Simulation summary

compound; system; theory; remark; result
gaseous CBr2; name: dibromomethylene; ωB97X-D3(BJ); -; "charge on the C atom from Hirshfeld population analysis (HPA) -0.09 e; Hirshfeld charge on each Br atom 0.04 e"
gaseous CClBr2I⁺; doublet, rearranged, cation of: dibromochloroiodomethane; ωB97X-D3(BJ); the ion is at best metastable; "charge on the C atom from Hirshfeld population analysis (HPA) -0.02 e; charge on the Cl atom from Hirshfeld population analysis (HPA) 0.11 e; least positive Hirshfeld partial charge among the bromine atoms 0.14 e; most positive Hirshfeld charge on a single Br atom 0.27 e; charge on the I atom from Hirshfeld population analysis (HPA) 0.50 e; unpaired spin population on carbon from Hirshfeld analysis 0.02"
gaseous CFClI2; name: chlorofluorodiiodomethane; ωB97X-D3(BJ); -; "charge on the C atom from Hirshfeld population analysis (HPA) 0.02 e; charge on the F atom from Hirshfeld population analysis (HPA) -0.07 e; charge on the Cl atom from Hirshfeld population analysis (HPA) -0.01 e; Hirshfeld charge on each I atom 0.03 e"
gaseous CH3⁺; singlet, cation of: methyl radical; ωB97X-D3(BJ); -; "charge on the C atom from Hirshfeld population analysis (HPA) 0.47 e; Hirshfeld charge on each H atom 0.18 e"
gaseous CBrI3; name: bromotriiodomethane; ωB97X-D3(BJ); -; "charge on the C atom from Hirshfeld population analysis (HPA) -0.11 e; charge on the Br atom from Hirshfeld population analysis (HPA) 0.00 e; Hirshfeld charge on each I atom 0.04 e"
gaseous CH3Br⁻; doublet, in loosely held pieces, anion of: bromomethane; ωB97X-D3(BJ); -; "charge on the C atom from Hirshfeld population analysis (HPA) -0.17 e; Hirshfeld charge on each H atom 0.02 e; charge on the Br atom from Hirshfeld population analysis (HPA) -0.90 e; unpaired spin population on carbon from Hirshfeld analysis 0.84; spin population (Hirshfeld) of each hydrogen atom 0.06; unpaired spin population on bromine from Hirshfeld analysis 0.00"
gaseous CF2ClBr⁺; doublet, cation of: bromochlorodifluoromethane; ωB97X-D3(BJ); -; "charge on the C atom from Hirshfeld population analysis (HPA) 0.23 e; Hirshfeld charge on each F atom 0.02 e; charge on the Cl atom from Hirshfeld population analysis (HPA) 0.27 e; charge on the Br atom from Hirshfeld population analysis (HPA) 0.47 e; unpaired spin population on carbon from Hirshfeld analysis 0.01; spin population (Hirshfeld) of each fluorine atom 0.00"
gaseous COS⁺; doublet, cation of: carbonyl sulfide; ωB97X-D3(BJ); -; "charge on the C atom from Hirshfeld population analysis (HPA) 0.36 e; charge on the O atom from Hirshfeld population analysis (HPA) 0.09 e; charge on the S atom from Hirshfeld population analysis (HPA) 0.56 e; unpaired spin population on carbon from Hirshfeld analysis 0.03; unpaired spin population on oxygen from Hirshfeld analysis 0.15; unpaired spin population on sulfur from Hirshfeld analysis 0.82"
gaseous CI4⁺; doublet, rearranged, cation of: tetraiodomethane; ωB97X-D3(BJ); -; "charge on the C atom from Hirshfeld population analysis (HPA) -0.13 e; least positive Hirshfeld partial charge among the iodine atoms 0.18 e; most positive Hirshfeld charge on a single I atom 0.39 e; unpaired spin population on carbon from Hirshfeld analysis 0.02; lowest Hirshfeld atomic spin density among the I atoms 0.00; maximum Hirshfeld spin population ρs(I) 0.49"
gaseous CFCl2I⁺; doublet, cation of: dichlorofluoroiodomethane; ωB97X-D3(BJ); -; "charge on the C atom from Hirshfeld population analysis (HPA) 0.11 e; charge on the F atom from Hirshfeld population analysis (HPA) 0.00 e; least positive Hirshfeld partial charge among the chlorine atoms 0.13 e; most positive Hirshfeld charge on a single Cl atom 0.17 e; charge on the I atom from Hirshfeld population analysis (HPA) 0.59 e; unpaired spin population on carbon from Hirshfeld analysis 0.01"
gaseous CClBr⁺; doublet, cation of: bromochloromethylene; ωB97X-D3(BJ); -; "charge on the C atom from Hirshfeld population analysis (HPA) 0.16 e; charge on the Cl atom from Hirshfeld population analysis (HPA) 0.38 e; charge on the Br atom from Hirshfeld population analysis (HPA) 0.46 e; unpaired spin population on carbon from Hirshfeld analysis 0.62; unpaired spin population on chlorine from Hirshfeld analysis 0.19; unpaired spin population on bromine from Hirshfeld analysis 0.19"
gaseous CBrI3⁺; doublet, rearranged, cation of: bromotriiodomethane; ωB97X-D3(BJ); -; "charge on the C atom from Hirshfeld population analysis (HPA) -0.10 e; charge on the Br atom from Hirshfeld population analysis (HPA) 0.12 e; least positive Hirshfeld partial charge among the iodine atoms 0.19 e; most positive Hirshfeld charge on a single I atom 0.40 e; unpaired spin population on carbon from Hirshfeld analysis 0.03; unpaired spin population on bromine from Hirshfeld analysis 0.00"
gaseous HNC; name: hydrogen isocyanide; ωB97X-D3(BJ); -; "charge on the C atom from Hirshfeld population analysis (HPA) -0.06 e; q_Hirshfeld(NH group) 0.06 e"
gaseous CFCl2I⁻; doublet, anion of: dichlorofluoroiodomethane; ωB97X-D3(BJ); -; "charge on the C atom from Hirshfeld population analysis (HPA) -0.04 e; charge on the F atom from Hirshfeld population analysis (HPA) -0.12 e; Hirshfeld charge on each Cl atom -0.13 e; charge on the I atom from Hirshfeld population analysis (HPA) -0.58 e; unpaired spin population on carbon from Hirshfeld analysis 0.42; unpaired spin population on fluorine from Hirshfeld analysis 0.04"
gaseous CHF2Cl⁻; doublet, in loosely held pieces, anion of: chlorodifluoromethane; ωB97X-D3(BJ); -; "charge on the C atom from Hirshfeld population analysis (HPA) 0.02 e; charge on the H atom from Hirshfeld population analysis (HPA) 0.04 e; Hirshfeld charge on each F atom -0.12 e; charge on the Cl atom from Hirshfeld population analysis (HPA) -0.82 e; unpaired spin population on carbon from Hirshfeld analysis 0.71; unpaired spin population on hydrogen from Hirshfeld analysis 0.05"
gaseous CF2Cl⁻; singlet, anion of: chlorodifluoromethyl radical; ωB97X-D3(BJ); -; "charge on the C atom from Hirshfeld population analysis (HPA) -0.15 e; Hirshfeld charge on each F atom -0.17 e; charge on the Cl atom from Hirshfeld population analysis (HPA) -0.50 e"
gaseous CI⁺; singlet, cation of: iodomethylidyne radical; ωB97X-D3(BJ); -; "charge on the C atom from Hirshfeld population analysis (HPA) 0.24 e; charge on the I atom from Hirshfeld population analysis (HPA) 0.76 e"
gaseous HCOCl; name: formyl chloride; ωB97X-D3(BJ); -; "charge on the C atom from Hirshfeld population analysis (HPA) 0.15 e; charge on the O atom from Hirshfeld population analysis (HPA) -0.20 e; charge on the H atom from Hirshfeld population analysis (HPA) 0.09 e; charge on the Cl atom from Hirshfeld population analysis (HPA) -0.03 e"
gaseous CFCl3⁻; doublet, much stretched, anion of: trichlorofluoromethane; ωB97X-D3(BJ); -; "charge on the C atom from Hirshfeld population analysis (HPA) -0.01 e; charge on the F atom from Hirshfeld population analysis (HPA) -0.11 e; least positive Hirshfeld partial charge among the chlorine atoms -0.63 e; most positive Hirshfeld charge on a single Cl atom -0.12 e; unpaired spin population on carbon from Hirshfeld analysis 0.49; unpaired spin population on fluorine from Hirshfeld analysis 0.05"
gaseous CHI2; name: diiodomethyl radical; ωB97X-D3(BJ); -; "charge on the C atom from Hirshfeld population analysis (HPA) -0.16 e; charge on the H atom from Hirshfeld population analysis (HPA) 0.06 e; Hirshfeld charge on each I atom 0.05 e; unpaired spin population on carbon from Hirshfeld analysis 0.66; unpaired spin population on hydrogen from Hirshfeld analysis 0.04; spin population (Hirshfeld) of each iodine atom 0.15"
gaseous CF2ClI⁺; doublet, cation of: chlorodifluoroiodomethane; ωB97X-D3(BJ); -; "charge on the C atom from Hirshfeld population analysis (HPA) 0.19 e; Hirshfeld charge on each F atom 0.00 e; charge on the Cl atom from Hirshfeld population analysis (HPA) 0.18 e; charge on the I atom from Hirshfeld population analysis (HPA) 0.62 e; unpaired spin population on carbon from Hirshfeld analysis 0.01; spin population (Hirshfeld) of each fluorine atom 0.00"